DFT results

compound & space group & case & method & remark & result \\
\hline
carbon & Fd-3m, #227 & interstitial boron (B_i) diffusion, diamond-cubic, singly positive & HSE & - & migration barrier (in all three dimensions) 0.59 eV \\
TiO2 & - & Al migration by the vacancy mechanism, rutile, on Ti's site, paired with a vacancy of Ti, charge -5 & HSE & The guest and the vacancy have formal charges of one sign, so they may repel, and be kept together only by the definition; this method missed its lab check & migration barrier (in all three dimensions) 1.54 eV \\
tungsten diselenide & - & interstitial manganese (Mn_i) diffusion, bulk 2H, doubly positive, unpaired electrons: 5 & RPA+ on r2SCAN's orbitals & this method missed its lab check & migration barrier (within the (0 0 1) plane) 0.85 eV \\
zinc sulfide & - & interstitial oxygen (O_i) diffusion, zinc-blende, net charge 0 & RPA+ on HSE06's orbitals & this method missed its lab check & migration barrier (in all three dimensions) 1.53 eV \\
InGaAs2 & - & F migration by the interstitial mechanism, ordered zinc-blende, charge -1 & HSE & The lowest form's or the saddle's largest moves, in the smaller cell and then in HSE06, add up to over 0.8 Å, so HSE06's value is less sure; not checked against measurements & migration barrier (within the (0 0 1) plane) 0.66 eV \\
zinc telluride & - & interstitial arsenic (As_i) diffusion, zinc-blende, singly negative & r²SCAN & this method missed its lab check & migration barrier (in all three dimensions) 0.39 eV \\
Ag2FeSnS4 & I-42m, #121 & silver vacancy migration, ion charge: 1, path: the easiest & HSE06 on a learned potential's paths & - & migration barrier 0.51 eV \\
germanium dioxide & P3121, #152 & interstitial beryllium (Be_i) diffusion, α-quartz, doubly positive & r²SCAN & - & migration barrier (along [0 0 1]) 0.49 eV; upper bound on the migration barrier (in all three dimensions) 1.34 eV \\
ordered Hf0.5Zr0.5O2 & Pc, #7 & interstitial antimony (Sb_i) diffusion, ordered ferroelectric, net charge +5 & HSE & The r2SCAN search in the smaller supercell gave a path whose top lies 0.3 eV above this path's highest saddle in that same cell; In r2SCAN the search met a form with two or more host atoms on other elements' sites, 2.4 eV under the path's top & migration barrier (within the (0 1 0) plane) 2.84 eV \\
yttrium fluoride & - & interstitial lithium (Li_i) diffusion, orthorhombic, singly positive & r²SCAN & this method missed its lab check & migration barrier (along [0 1 0]) 1.10 eV \\
SiO2 & - & Au migration by the interstitial mechanism, α-quartz, charge +1 & RPA+ on HSE06's orbitals & this method missed its lab check & migration barrier (along [0 0 1]) 0.30 eV \\
calcium fluoride & Fm-3m, #225 & V_Ca-mediated Zn_Ca diffusion, fluorite-type, doubly negative & HSE & - & migration barrier (in all three dimensions) 1.67 eV; top of the highest hop in which the guest moves 1.06 eV \\